1. MnRh (Pm-3m), -1% biaxial strain in the (001) plane: revPBE electronic density of states near the Fermi level (within about 0.2 eV) 0.822 states/eV per atom, spin polarization around the Fermi energy 80.02 %, maximum local spin moment 3.447 μ_B, energy difference ΔE with respect to the unstrained lattice 2.161 meV/atom, half-trace of the in-plane stress tensor (compression negative) -2.268 GPa [measured: unstrained MnRh (tetragonal CuAu (L1_0) type, P4/mmm): ordered moment 2.3 μB (for Mn, 77 K, neutron diffraction)]
2. AgNa3O2 (R-3m, #166): PBEsol (remark: without LO-TO splitting) top zone-centre optical mode 510 cm⁻¹
3. 1T-TiSe2 (P-3m1), -0.8% biaxial strain in the (0001) plane: LDA electronic density of states near the Fermi level (within about 0.2 eV) 0.331 states/eV per atom, average Fermi velocity 4.417 10⁵ m/s, energy difference ΔE with respect to the unstrained lattice 1.210 meV/atom, half-trace of the in-plane stress tensor (compression negative) -1.185 GPa
4. LuNbO4 (P21, #4): r²SCAN (remark: doubtful) direction-averaged hole mass m_h (harmonic mean) 2.383 m_e
5. Cu2ZnSnO4 (P4mm, #99), at 3 GPa: r²SCAN+D3(BJ) change in cell volume -7.400 %
6. SnZnSe2 (P4/mmm, #123): LDA wavenumber of the lowest-lying optical phonon at the Brillouin zone centre (negative if imaginary) -126.5 cm⁻¹
7. SnGeSi4N8 (Pm, #6): PBEsol (remark: doubtful: it includes the strain energy of another functional's geometry) formation energy from the elements -0.8 eV atom⁻¹
8. Sc2AlN3 (P-3m1, #164), +2% uniaxial strain along [11-20], other dimensions held: PET-MAD-S 1.6 (machine-learned potential) energy difference ΔE with respect to the unstrained lattice 5.445 meV/atom, stress along the uniaxial loading direction (positive for tension) 8.333 GPa
9. Ca2OsH6 (Fm-3m), +1% biaxial strain in the (110) plane: PBEsol (remark: without LO-TO splitting) top zone-centre optical mode 1929 cm⁻¹
10. NbMo2ReS8 (P3m1, #156): PBE+D3(BJ) density 5.752 g/cc, nearest-neighbor distance averaged over all atoms 2.412 angstrom, cell parameter a 3.199 angstrom, length of lattice vector c 23.70 angstrom, mean Mo-site bond distance (CN = 6) 2.410 angstrom
11. Cs6V2O7 (P21/c, #14): r²SCAN maximum local spin moment 0.870 μ_B
12. ScPb2BiO6 (P4/mmm, #123): MACE-MPA-0+D3(BJ) (machine-learned potential) formation energy from the elements -1.8 eV atom⁻¹
13. PbCdSe2 (P3m1, #156): PBE atomic volume 35 Å^3/atom
14. WHfTe4 (P3m1, #156), at 2 GPa: rev-vdW-DF2 cell parameter a 3.699 angstrom, length of lattice vector c 13.35 angstrom, density 9.164 g/cc, nearest-neighbor distance averaged over all atoms 2.798 angstrom, minimum first-shell distance around Te 2.760 angstrom, longest Te bond length in the first coordination shell 2.842 angstrom
15. In4NPAs2 (P1, #1), Cm order with 54% unlike pairs: r²SCAN total energy with respect to the Cm configuration with 46% unlike-atom pairs -18.96 meV/atom
16. InTaSe4 (Cmmm, #65): PBEsol density 6.670 g/cc, nearest-neighbor distance averaged over all atoms 2.567 angstrom, cell parameter a 8.742 angstrom, lattice parameter b 9.239 angstrom, length of lattice vector c 3.771 angstrom, mean In-site bond distance (CN = 6) 2.708 angstrom
17. SnMoO5 (I4mm, #107), at 1.5 GPa: PBE cell parameter a 5.318 angstrom, length of lattice vector c 9.258 angstrom, density 3.738 g/cc, nearest-neighbor distance averaged over all atoms 1.855 angstrom, mean Mo-site bond distance (CN = 5) 1.841 angstrom
18. ordered Zr0.25Ti0.75O2 (P2, #3): PBE calculated E_g 2.7 eV
19. YPb2TaO6 (Pmm2, #25): MACE-MPA-0 (machine-learned potential) (remark: without LO-TO splitting) top zone-centre optical mode 770 cm⁻¹
20. anatase-type SnO2 (I41/amd), on the lattice of ZrO2: PBEsol (remark: without LO-TO splitting) top zone-centre optical mode 710 cm⁻¹ [measured: unstrained SnO2 (rutile, P42/mnm): highest zone-centre phonon 776 cm⁻¹ (single crystal, B2g, Raman)]
21. InBSb2 (P3m1, #156): PBEsol electronic density of states near the Fermi level (within about 0.2 eV) 0.245 states/eV per atom, average Fermi velocity 5.111 10⁵ m/s
22. Sc2InGaN4 (P2/m, #10): GW (G0W0 from PBE) calculated E_g 2.7 eV
23. LiBrF6 (R-3, #148): TPSS (remark: doubtful) electron effective mass 7.03 m_e
24. InGaSeTe (Ima2, #46), -3.6% biaxial strain in the (001) plane: PET-OMat-S (machine-learned potential) energy difference ΔE with respect to the unstrained lattice 11.84 meV/atom, half-trace of the in-plane stress tensor (compression negative) -1.778 GPa
25. alpha-Ti, +0.8% biaxial strain in the (0001) plane: GFN1-xTB (tight binding) wavenumber of the lowest-lying optical phonon at the Brillouin zone centre (negative if imaginary) 153.2 cm⁻¹
26. AgIn (P4/mmm), +3.6% biaxial strain in the (001) plane: PET-OMat-S (machine-learned potential) energy difference ΔE with respect to the unstrained lattice 11.63 meV/atom, half-trace of the in-plane stress tensor (compression negative) 1.683 GPa
27. B20 MnSi (P213, #198), +3% uniaxial strain along [110]: LAK electronic density of states near the Fermi level (within about 0.2 eV) 0.288 states/eV per atom, spin polarization around the Fermi energy -37.73 %, maximum local spin moment 2.434 μ_B [measured: unstrained MnSi (B20, P213): ordered moment 0.4 μB (for Mn, approximate, low-temperature helical phase)]
28. Cd3ZnSe2Te2 (P3m1, #156), -4.5% uniaxial strain along [0001]: Stillinger-Weber (force field) (remark: without LO-TO splitting) top zone-centre optical mode 299 cm⁻¹
29. AuInSe2 (P3m1, #156): SCAN electronic density of states near the Fermi level (within about 0.2 eV) 0.173 states/eV per atom, average Fermi velocity 3.060 10⁵ m/s
30. ZrTi2 (P6/mmm, #191), +0.5% biaxial strain in the (0001) plane: PBEsol atomic volume 19 Å^3/atom
31. RbCuF3 (Pm-3m, #221): PBEsol electronic density of states near the Fermi level (within about 0.4 eV) 0.346 states/eV per atom
32. MnP-type IrSi (Pnma): PET-OMat-S (machine-learned potential) formation energy from the elements -0.7 eV atom⁻¹ [measured: formation enthalpy -133.89 kJ/mol]